Formula	Symmetry	Method	Remark	Alloy formation enthalpy from the R3 parent compounds CsSr2O6I and CsBa2O6I [meV atom⁻¹]
CsBaSrO6I	R3	HISS	doubtful: it includes the strain energy of another functional's geometry	4.193